First-principles data

HSE run on YScO3 in Pnma, (001) surface, 8.1 Å film finished: calculated minimum direct band gap = 5.096 eV
HSE run on Hf5TaW2C8 in P2/m finished: calculated E_gap = 0.00 eV
r2SCAN+D3(BJ) run on monoclinic Sn2GeSi in Pm, No. 6, Sb_Sn (site 4 of 6), 1 in 12 finished: energy of substitution = 0.63 eV
HSE run on Zr3AlC2 MAX phase in P63/mmc, No. 194 finished: electronic density of states near the Fermi level (within about 0.4 eV) = 0.224 states/eV per atom
B3PW91 run on β-TeI in C2/m, No. 12, Bi_Te (5-fold site), 1 in 12 finished: calculated largest E_g near the Fermi energy = 1.076 eV, calculated electronic gap between occupied and empty levels = 1.076 eV, net μ_spin per cell = 1 μB, maximum local spin moment = 0.276 μB [observed: undoped TeI (β, C2/m): band gap = 0.78 eV (single crystal, thermal gap from conductivity, electrical conductivity vs temperature)]
PBEsol+SOC run on Mn3Ni in I4/mmm, (100) surface, 3.5 Å film finished: maximum local spin moment = 3.786 μB, maximum magnitude of the site-projected orbital moment = 0.041 μB
r2SCAN+D4 run on rhombohedral In3GaAl3N7 in R3m, No. 160, neutral V_Al (site 2 of 3), 42-atom cell (remark: doubtful: the moment doesn't fit the electron count, so bands are partly filled on this k-mesh) finished: net μ_spin per cell = 2.777 μB, maximum local spin moment = 0.647 μB
SevenNet-0 (machine-learned potential) run on orthorhombic YAuSi in Pnma, No. 62, (001) slab, 3.9 Å film finished: surface energy = 1.22 J m-2